{"compound": "rhombohedral B7NSb6", "space_group": "R3", "method": "GGA-PBEsol", "ε(0)": 14}
{"compound": "WRu3Co2", "space_group": "P-6m2", "method": "r²SCAN", "V/N [Å³ per atom]": 13}
{"compound": "rhombohedral AuSr2As", "space_group": "R3m", "method": "PET-MAD-S 1.6 (machine-learned potential)", "V/N [Å³ per atom]": 33}
{"compound": "orthorhombic AlMg2Si", "space_group": "Amm2", "system": "fixed Mg2GaSi cell", "method": "r2SCAN+D3(BJ)", "calculated band gap [eV]": 0.0}
{"compound": "tetragonal Mo2W", "space_group": "P4/mmm", "system": "fixed TaMo2 cell", "method": "GGA-PBEsol", "electron-phonon resistivity at 300 K [micro-ohm cm]": 7}
{"compound": "tetragonal FeTi4", "space_group": "I4/m", "system": "pressure: 12 GPa", "method": "HSE", "calculated band gap [eV]": 0.0}
{"compound": "Fe2BiSbO8", "space_group": "Immm", "system": "+1.6% uniaxial strain along [100]", "method": "GGA-PBEsol", "remark": "doubtful: the gap is so narrow that the bands may be crossed or inverted", "calculated direct band gap [eV]": 0.136}
{"compound": "monoclinic POFCl2", "space_group": "P21/c", "system": "pressure: 8 GPa", "method": "MACE-MPA-0+D3(BJ) (machine-learned potential)", "wavenumber of the lowest-lying optical phonon at the Brillouin zone centre (negative if imaginary) [cm^-1]": 77.28}
{"compound": "tetragonal SnAuNi", "space_group": "I4/mmm", "system": "uniaxial strain ε = +1.5% along [100]", "method": "HSE", "D(E) averaged from about 0.2 eV below to about 0.2 eV above E_F [states/eV per atom]": 0.447, "elastic strain energy [meV/atom]": 0.887, "uniaxial stress σ (positive in tension) [GPa]": 1.294}
{"compound": "trigonal MoNbSe3Te", "space_group": "P3m1", "method": "HSE06+D3(BJ)", "calculated band gap [eV]": 0.0}
{"compound": "H-phase AlTi2C", "method": "SCAN", "V/N [Å³ per atom]": 14}
{"compound": "tetragonal Nb2TaHfGe2", "space_group": "I4mm", "method": "r²SCAN", "remark": "without LO-TO splitting", "highest-frequency Γ mode without LO–TO splitting [cm^-1]": 313}